Simulation summary

CH2OH* → HCHO* + H* on the Si-terminated Mo5Si3(110) surface
functional: harmonic transition-state theory on optB88-vdW//rev-vdW-DF2
remark: the same calculation in rev-vdW-DF2 missed its lab check on barriers
log10(kf/s⁻¹) at 200 °C: 5.5
log10(kf/s⁻¹) at 300 °C: 6.8
log10(kf/s⁻¹) at 400 °C: 7.7
log10 of the reverse rate coefficient in s⁻¹ per surface site at 300 °C, for unit coverages of the reacting species: -2.1

the reaction SiHBr2* → SiHBr* + Br* on Si-terminated tetragonal WSi2(112)
functional: harmonic transition-state theory on optB88-vdW//rev-vdW-DF2
remark: the same calculation in rev-vdW-DF2 missed its lab check on barriers; no saddle, as the path falls straight to the products
log10(kf/s⁻¹) at 200 °C: 11.9
log10(kf/s⁻¹) at 300 °C: 12.0
log10(kf/s⁻¹) at 400 °C: 12.1

formation of CH3C(O)CHC(CH2)O* + OH* from acac* + O* on the Ru(0001) facet, acac: acetylacetonate
functional: harmonic transition-state theory on r2SCAN+rVV10//rev-vdW-DF2
remark: the same calculation in rev-vdW-DF2 missed its lab check on barriers
log10 of the forward rate constant in s⁻¹ at 200 °C, per site at unit coverages: 1.2
log10 of the forward rate constant in s⁻¹ at 300 °C, per site at unit coverages: 3.3
log10 of the forward rate constant in s⁻¹ at 400 °C, per site at unit coverages: 4.8
log10 of the reverse rate coefficient in s⁻¹ per surface site at 300 °C, for unit coverages of the reacting species: 3.4

the reaction cyclo[CH(O)CH2CH2CHCHCH]* → cyclo[CH(O)CH2CHCHCHCH]* + H* on Rh(111)
functional: harmonic transition-state theory on RPBE//rev-vdW-DF2
log10(kf/s⁻¹) at 200 °C: 7.1
log10(kf/s⁻¹) at 300 °C: 8.1
log10(kf/s⁻¹) at 400 °C: 8.8
log10 of the reverse rate coefficient in s⁻¹ per surface site at 300 °C, for unit coverages of the reacting species: 7.4

the reaction cyclo[C(CHCH2)CHCHCHCH]* → cyclo[C(CHCH)CHCHCHCH]* + H* on Al-terminated RuAl(100)
functional: harmonic transition-state theory on RPBE//rev-vdW-DF2
log10(kf/s⁻¹) at 200 °C: -0.9
log10(kf/s⁻¹) at 300 °C: 1.6
log10(kf/s⁻¹) at 400 °C: 3.4
log10 of the reverse rate coefficient in s⁻¹ per surface site at 300 °C, for unit coverages of the reacting species: 5.4

AlH(CH3)2(a) → AlH(CH3)(a) + CH3(a), IrAl(110), Al/Ir termination
functional: harmonic transition-state theory on rev-vdW-DF2
remark: this method missed its lab check on barriers; a bond is so stretched that an adsorbate may be little more than its pieces; it probably has a faster way to split
log10(kf/s⁻¹) at 200 °C: 8.0
log10(kf/s⁻¹) at 300 °C: 8.6
log10(kf/s⁻¹) at 400 °C: 9.1
log10 of the reverse rate coefficient in s⁻¹ per surface site at 300 °C, for unit coverages of the reacting species: 5.5

reaction MoH2(Cp)* → MoH2* + (Cp)* on Mo(111)
functional: harmonic transition-state theory on RPBE//rev-vdW-DF2
log10(kf/s⁻¹) at 200 °C: 0.7
log10(kf/s⁻¹) at 300 °C: 2.7
log10(kf/s⁻¹) at 400 °C: 4.2
log10 of the reverse rate coefficient in s⁻¹ per surface site at 300 °C, for unit coverages of the reacting species: 3.9

the reaction CH2OH* → HCHO* + H* on Si-terminated tetragonal MoSi2(112)
functional: harmonic transition-state theory on r2SCAN+rVV10//rev-vdW-DF2
remark: the same calculation in rev-vdW-DF2 missed its lab check on barriers
log10(kf/s⁻¹) at 200 °C: 2.8
log10(kf/s⁻¹) at 300 °C: 4.4
log10(kf/s⁻¹) at 400 °C: 5.5
log10 of the reverse rate coefficient in s⁻¹ per surface site at 300 °C, for unit coverages of the reacting species: -1.5

CHCHCH(a) → C2H2(a) + CH(a), NiSi(111), Ni/Si termination
functional: harmonic transition-state theory on rev-vdW-DF2
remark: this method missed its lab check on barriers; a much lower path may exist
log10(kf/s⁻¹) at 200 °C: -3.5
log10(kf/s⁻¹) at 300 °C: -0.6
log10(kf/s⁻¹) at 400 °C: 1.4
log10 of the reverse rate coefficient in s⁻¹ per surface site at 300 °C, for unit coverages of the reacting species: 0.6

reaction Ta((CH3)3CN)(N(CH3)2)* → Ta(N(CH3)2)* + (CH3)3CN* on N-terminated ε-TaN(10-11)
functional: harmonic transition-state theory on RPBE//rev-vdW-DF2
remark: the saddle has no imaginary mode on a rigid slab
log10(kf/s⁻¹) at 200 °C: 3.4
log10(kf/s⁻¹) at 300 °C: 5.1
log10(kf/s⁻¹) at 400 °C: 6.4
log10 of the reverse rate coefficient in s⁻¹ per surface site at 300 °C, for unit coverages of the reacting species: 3.2

the reaction cyclo[C(CH2CH3)(SiI)CHCHCHCH]* → cyclo[C(CH2CH3)(Si)CHCHCHCH]* + I* on Si-terminated NiSi2(111)
functional: harmonic transition-state theory on optB88-vdW//rev-vdW-DF2
remark: the same calculation in rev-vdW-DF2 missed its lab check on barriers
log10(kf/s⁻¹) at 200 °C: 10.8
log10(kf/s⁻¹) at 300 °C: 11.1
log10(kf/s⁻¹) at 400 °C: 11.3
log10 of the reverse rate coefficient in s⁻¹ per surface site at 300 °C, for unit coverages of the reacting species: 11.0

decomposition of surface-bound CH3C(C)CH to surface-bound CH3C(C)C and hydrogen adatom on Ni(111)
functional: harmonic transition-state theory on optB88-vdW//rev-vdW-DF2
remark: the same calculation in rev-vdW-DF2 missed its lab check on barriers
log10(kf/s⁻¹) at 200 °C: 5.7
log10(kf/s⁻¹) at 300 °C: 7.0
log10(kf/s⁻¹) at 400 °C: 8.0
log10 of the reverse rate coefficient in s⁻¹ per surface site at 300 °C, for unit coverages of the reacting species: 7.7

splitting of surface-bound SiH2F into surface-bound SiHF and one hydrogen adatom on the silicon/titanium-terminated (131) face of C54 TiSi2 (a-axis shortest, c-axis longest)
functional: harmonic transition-state theory on rev-vdW-DF2
remark: this method missed its lab check on barriers
log10(kf/s⁻¹) at 200 °C: 8.0
log10(kf/s⁻¹) at 300 °C: 9.0
log10(kf/s⁻¹) at 400 °C: 9.7
log10 of the reverse rate coefficient in s⁻¹ per surface site at 300 °C, for unit coverages of the reacting species: 9.5

reaction Ti(CH3CH(CH3)O)2(NH)* → Ti(CH3CH(CH3)OH)(CH3CH(CH3)O)N* on N/Ti-terminated TiN(100)
functional: harmonic transition-state theory on rev-vdW-DF2
remark: this method missed its lab check on barriers
log10(kf/s⁻¹) at 200 °C: -7.3
log10(kf/s⁻¹) at 300 °C: -3.9
log10(kf/s⁻¹) at 400 °C: -1.5
log10(k_rev/s⁻¹) at 300 °C: 10.8

decomposition of surface-bound BH3 to surface-bound BH2 and hydrogen adatom on Cu(111)
functional: harmonic transition-state theory on RPBE//rev-vdW-DF2
log10(kf/s⁻¹) at 200 °C: 7.6
log10(kf/s⁻¹) at 300 °C: 8.6
log10(kf/s⁻¹) at 400 °C: 9.3
log10 of the reverse rate coefficient in s⁻¹ per surface site at 300 °C, for unit coverages of the reacting species: 11.4
log10 of the reaction probability per gas-surface collision at 300 °C: -0.6

the reaction C2H4* → 2 CH2* on W(110)
functional: harmonic transition-state theory on r2SCAN+rVV10//rev-vdW-DF2
remark: the same calculation in rev-vdW-DF2 missed its lab check on barriers
log10(kf/s⁻¹) at 200 °C: 5.1
log10(kf/s⁻¹) at 300 °C: 6.6
log10(kf/s⁻¹) at 400 °C: 7.6
log10 of the reverse rate coefficient in s⁻¹ per surface site at 300 °C, for unit coverages of the reacting species: 1.0
log10 of the reaction probability per gas-surface collision at 300 °C: 0.0

Al(C2H5)2I(a) → Al(C2H5)I(a) + C2H5(a), Al3Sc(111), Al/Sc termination
functional: harmonic transition-state theory on optB88-vdW//rev-vdW-DF2
remark: the same calculation in rev-vdW-DF2 missed its lab check on barriers; an adsorbate has partly split
log10(kf/s⁻¹) at 200 °C: 4.9
log10(kf/s⁻¹) at 300 °C: 6.1
log10(kf/s⁻¹) at 400 °C: 7.0

surface reaction MoN(CO)3(ads) → Mo(CO)3(ads) + N(ads) on the Mo/N termination of β-Mo2N(001)
functional: harmonic transition-state theory on r2SCAN+rVV10//rev-vdW-DF2
remark: the same calculation in rev-vdW-DF2 missed its lab check on barriers
log10(kf/s⁻¹) at 200 °C: 8.6
log10(kf/s⁻¹) at 300 °C: 9.4
log10(kf/s⁻¹) at 400 °C: 10.0
log10 of the reverse rate coefficient in s⁻¹ per surface site at 300 °C, for unit coverages of the reacting species: 7.8

surface reaction CH3NH_ads → CH3N_ads + H_ads on CoAl(110), Al/Co termination
functional: harmonic transition-state theory on r2SCAN+rVV10//rev-vdW-DF2
remark: the same calculation in rev-vdW-DF2 missed its lab check on barriers; the slab's lower magnetic state isn't used
log10(kf/s⁻¹) at 200 °C: 9.8
log10(kf/s⁻¹) at 300 °C: 10.4
log10(kf/s⁻¹) at 400 °C: 10.9
log10 of the reverse rate coefficient in s⁻¹ per surface site at 300 °C, for unit coverages of the reacting species: 2.0

decomposition of surface-bound CCHCH2CHCCH2CH2CHO to surface-bound CCHCH2CHCCH2CH2CO and hydrogen adatom on Ir(111)
functional: harmonic transition-state theory on RPBE//rev-vdW-DF2
log10(kf/s⁻¹) at 200 °C: 13.0
log10(kf/s⁻¹) at 300 °C: 13.1
log10(kf/s⁻¹) at 400 °C: 13.1
log10 of the reverse rate coefficient in s⁻¹ per surface site at 300 °C, for unit coverages of the reacting species: 3.7

reaction OSiO(a) → SiO(a) + O(a) on PtSi(011), Si termination, b < a < c axis convention
functional: harmonic transition-state theory on optB88-vdW//rev-vdW-DF2
remark: the same calculation in rev-vdW-DF2 missed its lab check on barriers
log10(kf/s⁻¹) at 200 °C: -4.6
log10(kf/s⁻¹) at 300 °C: -1.5
log10(kf/s⁻¹) at 400 °C: 0.6

reaction SiClF3(a) → SiClF2(a) + F(a) on IrSi(011), Si termination, b < a < c axis convention
functional: harmonic transition-state theory on optB88-vdW//rev-vdW-DF2
remark: the same calculation in rev-vdW-DF2 missed its lab check on barriers
log10(kf/s⁻¹) at 200 °C: 4.5
log10(kf/s⁻¹) at 300 °C: 5.8
log10(kf/s⁻¹) at 400 °C: 6.7
log10 of the reverse rate coefficient in s⁻¹ per surface site at 300 °C, for unit coverages of the reacting species: -4.9
log10 of the reaction probability per gas-surface collision at 300 °C: -6.7

reaction Ni(iPr-amd)2* → Ni(iPr-amd)* + iPr-amd* on Al/Ni-terminated NiAl(110), iPr-amd: N,N'-diisopropylacetamidinate
functional: harmonic transition-state theory on rev-vdW-DF2
remark: this method missed its lab check on barriers; the barrier may be far too high, as the path may not begin at the reactant's lowest pose; only an estimate, as no saddle converged
log10(kf/s⁻¹) at 200 °C: 3.4
log10(kf/s⁻¹) at 300 °C: 5.1
log10(kf/s⁻¹) at 400 °C: 6.4
log10 of the reverse rate coefficient in s⁻¹ per surface site at 300 °C, for unit coverages of the reacting species: -8.5
log10 of the reaction probability per gas-surface collision at 300 °C: 0.0

CH3CCH* → CH2CCH* + H* on the Si-terminated TaSi2(10-12) surface
functional: harmonic transition-state theory on r2SCAN+rVV10//rev-vdW-DF2
remark: the same calculation in rev-vdW-DF2 missed its lab check on barriers
log10(kf/s⁻¹) at 200 °C: 6.5
log10(kf/s⁻¹) at 300 °C: 7.5
log10(kf/s⁻¹) at 400 °C: 8.3
log10 of the reaction probability per gas-surface collision at 300 °C: 0.0